Simulation summary

Formula & Space group & System & Functional & Remark & Result \\
\hline
the reaction Rh(CH2CHCH2)(CO)2* → Rh(CH2CCH2)(CO)2* + H* on Si-terminated MnP-type RhSi(011) (axes b < a < c) precovered with 7.6 I per nm² & - & 1.58 nm² cell & rev-vdW-DF2 & this method missed its lab check on clean surfaces' barriers; it binds differently on the clean surface & transition-state destabilization relative to the clean surface, both energies referenced to the gas (positive = less stable) 3.44 eV \\
Al(N(CH3)2)(C2H5)2 adsorbed on Al-terminated D023-ZrAl3(110) & - & - & detailed balance with unit sticking on optB88-vdW//rev-vdW-DF2 & the same calculation in rev-vdW-DF2 missed its lab check on binding energies; some starts fell apart, so it may be short-lived & common logarithm of the desorption rate coefficient k_des in s⁻¹ at 200 °C -2.3; common logarithm of the desorption rate coefficient k_des in s⁻¹ at 300 °C 1.5; common logarithm of the desorption rate coefficient k_des in s⁻¹ at 400 °C 4.2 \\
CH3N* → CH3* + N* step on the (001) face of Al/Cu-terminated η2-CuAl, indexed with b < c < a & - & - & r²SCAN+rVV10//rev-vdW-DF2 & the same calculation in rev-vdW-DF2 missed its lab check & transition-state energy relative to the adsorbed reactant 1.83 eV \\
GaP & - & interstitial H atom next to the P vacancy, charge 0, C2v symmetry, local vibrational mode: the 3rd highest of 3, a bend or wag of H across its bonds to Ga and Ga & PBEsol at r²SCAN's lattice & the cell may be too small; may depend on the cell's size and k-points & harmonic wavenumber 650 1/cm \\
wurtzite AlN & P63mc & S on N's site next to a vacancy of Al, charge +1, spin 3/2, about Cs symmetry, nucleus: Al with 4 N at 1.88 to 1.90 Å, 1.9 Å from the atom with the most spin, mean of 2 alike & r²SCAN on HSE06 geometries & the ground state is unsure & ²⁷Al nuclear quadrupole coupling constant (NQCC) 4.26 MHz; atomic spin population (Voronoi partitioning) 0.001 electrons \\
the aqueous equilibrium [Pt(NO3)(H2O)3]⁺ + NO3⁻ ⇌ [Pt(NO3)2(H2O)2] + H2O & - & ligand, in any protonation state: nitrate & ωB97M-V/C-PCM//B3LYP-D4 with no outer waters & the same calculation in ωB97M-V/SMD missed its lab check & log₁₀ K_bind (25 °C) 6.7 \\
silicon segregated at the Cu(111)∥Al-terminated wz-AlN(0001) coincidence interface & - & most open Cu site, solute density 1/0.72 nm⁻², coincidence cell 13:9, twist 13.9°, ε(AlN) = -2.2%, -2.2% & DFT-r2SCAN & not checked against measurements; an idealized interface, with no sites tried inside the AlN & energy of the segregated solute minus that of the solute on a substitutional site in bulk Cu -0.06 eV \\
In-Ga-Zn oxide (amorphous, 1:2:1 metal atomic ratio) & - & O atom (bonded to 1 In, 2 Ga and 1 Zn; to 1 In and 2 Ga without the defect; 1.97 Å from the defect) at an O vacancy with one H 3.9 Å away (charge -1; as H on metal; the missing O was bonded to 1 In and 2 Ga; the metals nearest to the vacant site are In at 1.4 Å, Ga at 1.7 Å, Zn at 2.2 Å, Ga at 2.8 Å and Zn at 3.6 Å) & HSE06 on r²SCAN geometries & such values missed their lab check; a learned potential made the glass; metals trap two of the electrons, and in HSE06 such forms are almost never as stable as charge +1 & oxygen-17 quadrupolar coupling C_Q 3.63 MHz \\
initially bare Nb(110), after adsorbing 26.1 H per nm² & - & reaction H(g) → H(surface), 0.92 nm² cell & r²SCAN+rVV10 & this method missed its lab check & ΔE_r averaged over coverage from 0 to this value -3.15 eV \\
HfB2 & P6/mmm & vacancy-mediated Mo diffusion, on the Hf sublattice, in a pair with one Hf vacancy & DFT-r2SCAN & - & Q_Bader(Mo), lowest-energy state 0.92 e; magnetic moment of Mo in the lowest-energy state 0 Bohr magnetons; relaxation volume in the lowest-energy state -7.6 Å3; closest Mo-B contact in the lowest-energy structure 2.49 Å; closest Mo-Hf contact in the lowest-energy structure 3.12 Å \\
interstitial O near the interface of amorphous Al2O3 on amorphous InGaZn4O7 & - & 5.7 Å into the amorphous InGaZn4O7 from interface 1, bonded to 1 Ga + 2 Zn at charge +1, bonded to 3 Ga at charge -2 & DFT-HSE06 & one site in one model; the defect moves or rebonds away from this site; this method missed its lab check & defect level (+1/0) above E_V of a-InGaZn4O7 1.12 eV; energy from the +1/0 transition level up to the amorphous InGaZn4O7 CBM 1.35 eV; defect level (+1/0) above E_V of a-Al2O3 0.90 eV; energy from the +1/0 transition level up to the amorphous Al2O3 CBM 4.54 eV \\
Si3N4-on-silicon system with (111) substrate orientation & - & N atom (bonded to 3 Si at 1.69 to 1.77 Å; 3.5 Å from the defect's centre; 0.7 Å into the amorphous Si3N4 from the interface) at an N vacancy (charge +1; 1.2 Å into the amorphous Si3N4 from the interface) in a stack & r²SCAN ΔSCF on HSE06 geometries & atoms' shifts narrowly missed their lab check; one small model of the interface; atoms move off their sites & N 1s binding energy shift relative to the average inside the defect-free amorphous Si3N4 0.24 eV \\
Pb2ZrTiO6 & R3m & interstitial Co atom, chemical potentials referenced to the elemental phases & r²SCAN with HSE06 band edges & a lower state may be missing; not checked against measurements & formation energy with the Fermi level at midgap 1.01 eV; ground-state defect charge for E_F − E_V = E_g/2 2 e \\
Co_6 cluster on the clean RuAl(110) surface & - & most stable configuration found, no reaction with the surface & DFT-PBEsol & the same calculation in r2SCAN+rVV10 missed its lab check & energy gain per atom on clustering of isolated adatoms (positive if clustering is favorable) 0.36 eV; detachment energy of one atom to an isolated adatom 0.55 eV; ΔE per atom relative to bulk metal 0.74 eV; E_b = (E_slab + n E_atom − E_cluster/slab)/n 5.08 eV; fragmentation energy into adsorbed clusters of 3 and 3 atoms 1.37 eV \\
Ge & Fd-3m & cleavage through a sheet of Sn on Ge sites in the (111) plane, 1.79 Sn per nm² or 1 per 4 primitive cells of the plane, neutral cell, cut between atomic planes 2.46 Å apart & r²SCAN+rVV10 on r²SCAN geometries & not checked against measurements; less certain, as the guest may lift the face's reconstruction & change in relaxed work of separation per Sn atom (bulk-to-surface segregation energy, negative if embrittling) -0.42 eV; relative change in relaxed W_sep vs. the pure crystal -4.6 %; Griffith work of fracture after relaxation (both fracture surfaces together) 2.47 J m-2 \\
gaseous GeOCl2 & - & name: dichlorooxogermanium & G0W0@ωB97X-D3(BJ)//ωB97X-D3(BJ) & not checked against measurements & electron binding energy of occupied level 10, numbered downward from the highest with degenerate levels taken together 26.2 eV; electron binding energy of occupied level 11, numbered downward from the highest with degenerate levels taken together 26.9 eV; electron binding energy of occupied level 12, numbered downward from the highest with degenerate levels taken together 28.7 eV \\